According to DFT (r2SCAN), Cu$_{5}$AuAg$_{2}$In$_{6}$Sn$_{2}$ [Fmm2, orthorhombic] has a unit-cell parameter a of 7.220 Å, a lattice constant b of 8.452 Å, a c-axis lattice parameter of 20.04 Å, a density of 8.998 g/cm^3, a mean nearest-neighbor separation of 2.674 Å and a minimum first-shell distance around Ag of 2.672 Å.
At the DFT (PBEsol) level, the Cr-Pt-Al compound CrPt$_{2}$Al$_{4}$ [R$\bar{3}$m, rhombohedral] shows a formation enthalpy of -0.77 eV per atom.
According to DFT (PBEsol), the Co-Ru compound CoRu$_{8}$ [I4/mmm, tetragonal] (remark: without LO-TO splitting) has an ω$_{max}$(Γ) of 252 cm⁻¹.
At the DFT (LDA) level, the Ru-Cu-Pt-Pd compound RuCu$_{2}$Pt$_{2}$Pd$_{4}$ [Imm2, orthorhombic] (remark: doubtful: the smearing may have much effect on the result) shows a spin polarization near the Fermi level of -1.46 % and a maximum spin magnetic moment on a single atom of 0.727 μ_B.
At the MACE-MPA-0 (machine-learned potential) level, the cadmium zinc telluride CdZn$_{3}$Te$_{4}$ [P$\bar{4}$m2, tetragonal] shows a Hill-averaged shear modulus G$_{H}$ of 17.53 GPa, a VRH-averaged elastic modulus E of 46.28 GPa, a single-crystal elastic constant C11 of 71.49 GPa, a single-crystal elastic constant C12 of 19.63 GPa, a single-crystal elastic constant C13 of 36.02 GPa and a single-crystal elastic constant C33 of 58.75 GPa.
At the DFT (r2SCAN) level, the Zr-Ti-Ag compound Zr$_{2}$TiAg$_{3}$ [P4/mmm, tetragonal] (lattice fixed to that of Zr$_{2}$TiZn$_{3}$) shows a net spin moment of 0.48 μB/atom.
At the MACE-MPA-0 (machine-learned potential) level, the scandium iron carbide ScFeC$_{2}$ [Amm2, orthorhombic] shows a volume of 10.6 Å³/atom.
At the AM05+U level, the barium vanadium oxide BaVO$_{3}$ [P2$_{1}$/m, monoclinic] (lattice fixed to that of SrVO$_{3}$) shows a maximum spin magnetic moment on a single atom of 1.023 μ_B.